Computed values

formula, system, theory, remark, ¹⁷O QCC (C_Q) [MHz]
"amorphous multicomponent oxide with In, Ga and Zn cations in a mole ratio of 1:3:2", "O atom (bonded to 2 Ga and 1 Zn at 1.87 to 1.96 Å), defect-free, melt-quenched sample 6", HSE06 on r²SCAN geometries, such values missed their lab check; a learned potential made the glass, 4.60